## amorphous Ga-Zn oxide (Ga:Zn = 5:1), Ga atom (bonded to 4 O; 2.84 Å from the defect) at interstitial H (charge +1; as a hydroxyl; nearest metals Ga at 2.3 Å, Zn at 2.3 Å, Ga at 2.6 Å, Ga at 2.7 Å and Ga at 2.8 Å)
HSE06 on r²SCAN geometries results
remark: such values missed their lab check; a learned potential made the glass; includes a lasting rearrangement of the glass
C_Q(⁷¹Ga): 22.3 MHz

## amorphous Ga-Zn oxide (Ga:Zn = 2:1), Ga atom (bonded to 5 O at 1.84 to 2.07 Å), defect-free, quenched sample 8
r²SCAN with semicore states results
remark: such values missed their lab check; a learned potential made the glass
C_Q(⁷¹Ga): -8.7 MHz

## amorphous InGaZnO_x (In/Ga/Zn molar ratio 2/3/1), Ga atom (bonded to 4 O; 2.50 Å from the defect) at an O vacancy holding two H (charge +2; as one H on metal and a hydroxyl; the missing O was bonded to 1 In and 2 Ga; nearest metals Ga at 1.8 Å, In at 2.2 Å, Ga at 2.5 Å, Ga at 3.4 Å and Ga at 3.8 Å)
HSE06 on r²SCAN geometries results
remark: such values missed their lab check; a learned potential made the glass
C_Q(⁷¹Ga): 27.8 MHz

## amorphous indium gallium oxide with an atomic In:Ga ratio of 1:2, Ga atom (bonded to 5 O; 3.76 Å from the defect) at an O vacancy holding one H (charge -1; as H on metal; the missing O was bonded to 2 In and 1 Ga; nearest metals In at 1.9 Å, In at 1.9 Å, Ga at 1.9 Å, In at 3.3 Å and Ga at 3.5 Å)
LAK on r²SCAN geometries results
remark: such values missed their lab check; a learned potential made the glass; metals trap two of the electrons, and in HSE06 such forms are almost never as stable as charge +1
C_Q(⁷¹Ga): 21.7 MHz

## amorphous In-Ga oxide (In:Ga = 1:5), Ga atom (bonded to 5 O at 1.82 to 2.13 Å), defect-free, quenched sample 5
LAK on r²SCAN geometries results
remark: such values missed their lab check; a learned potential made the glass
C_Q(⁷¹Ga): -20.3 MHz

## amorphous InGaZnO_x (In/Ga/Zn molar ratio 3/2/1), Ga atom (with a share of the trapped electrons; neighbours O at 1.87, 1.91 and 1.98 Å; nearest metal In at 2.68 Å; 1.53 Å from the defect) at an O vacancy (charge 0; the missing O was bonded to 2 In, 1 Ga and 1 Zn; nearest metals Ga at 1.5 Å, In at 2.1 Å, In at 2.6 Å, Zn at 2.9 Å and Zn at 3.0 Å)
LAK on r²SCAN geometries results
remark: such values missed their lab check; a learned potential made the glass
C_Q(⁷¹Ga): 22.1 MHz
EFG tensor asymmetry: 0.57

## amorphous Ga2O3, Ga atom (bonded to 5 O at 1.84 to 2.15 Å), defect-free, quenched sample 6
LAK on r²SCAN geometries results
remark: such values missed their lab check; a learned potential made the glass
C_Q(⁷¹Ga): -20.9 MHz

## amorphous InGaZnO_x (In/Ga/Zn molar ratio 1/4/1), Ga atom (bonded to 5 O; 2.63 Å from the defect) at interstitial H (charge +1; as a hydroxyl; nearest metals Ga at 2.5 Å, Ga at 2.6 Å, Ga at 2.6 Å, Ga at 3.1 Å and Ga at 3.2 Å)
r²SCAN results
remark: such values missed their lab check; a learned potential made the glass
C_Q(⁷¹Ga): 22.0 MHz
EFG tensor asymmetry: 0.27